{"compound": "amorphous InGaZnO4 (a-InGaZnO4)", "system": "O atom (bonded to 3 In and 1 Ga at 2.04 to 2.17 Å), defect-free, quenched sample 6", "method": "HSE06 on r2SCAN geometries", "remark": "such values missed their lab check; a learned potential made the glass", "quadrupole coupling C_Q of ¹⁷O [MHz]": 2.16}